DFT results

Within rev-vdW-DF2, Ti2Se2STe [P3m1] (remark: doubtful: it includes the strain energy of another functional's geometry) is found to have an enthalpy of mixing ΔH_mix from the P3m1 end members Ti2Se3Te and Ti2S3Te of 4.850 meV/atom.